Calculated properties

The In_{Sn} defect in monoclinic Zr5SnSb2 (C2/c) (1/4 substitution) was studied in N12, where its average DOS within approximately ±0.4 eV of the Fermi level equals 0.814 states/eV per atom.

Within r2SCAN meta-GGA, TaVCo (Ima2) is found to have a ΔH_f of -0.1 eV atom⁻¹.

The (100) surface of MoSn5 (I4/mcm) (3.6 Å film) was studied in HSE06 hybrid DFT, where its electron work function equals 4.4 eV.

Within r2SCAN meta-GGA, the (001) monoclinic Ag2SO3 surface (P2_1/c) (t_film = 14.1 Å) is found to have a valence band maximum below the vacuum level of 6.2 eV.

the (010) orthorhombic Ca2CdSb2 surface (Pnma) (t_film = 4.6 Å) was studied in HSE06 hybrid DFT, where its valence band maximum below the vacuum level equals 4.4 eV.

Within HSE06 hybrid DFT, Li substituting for Na (site 1 of 2) in Na2MgSnSe4 (I-4) (1 in 8) (remark: doubtful: it relaxed to a cell whose proportions differ from the given one's by over 8%) is found to have a calculated largest eigenvalue gap in the neighborhood of the Fermi level of 2.814 eV and a calculated ε(lowest unoccupied) − ε(highest occupied) of 2.814 eV.

MnNiP (P4/nmm) was studied in r2SCAN meta-GGA, where its magnetic moment equals 1.3 μB/atom.

The Cu_{Mn}^{0} defect in tetragonal Y2MnCuC (P4/mmm) (30-atom cell, μ_i = μ_i(pure element)) was studied in r2SCAN+rVV10 (remark: not the ground state), where its E_f equals 0.3 eV.